Computed values

compound, system, method, remark, electric quadrupole interaction constant C_Q(⁶⁷Zn) [MHz]
low-density non-crystalline InGaZnO4 (mass density 5.53 g/cm³), "Zn atom (bonded to 5 O at 1.95 to 2.20 Å), pristine, quenched model 5", r²SCAN with semicore states, such values missed their lab check; a learned potential made the glass, -24.1